Simulation summary

When Ni6InSb (nickel indium antimonide) in P-6m2 is calculated with SevenNet-l3i5 (machine-learned potential), the atomic volume is 13 Å^3/atom.

When CdAs2 in I4122 (-1.5% uniaxial strain along [110]) is calculated with r²SCAN, the atomic volume is 25 Å^3/atom.

We ran HSE on ordered Na1.5Li0.5SrSe2 in Cm and found that its atomic volume is 27 Å^3/atom.

When IrPSe in P213 is calculated with vdW-DF2, the atomic volume is 19 Å^3/atom.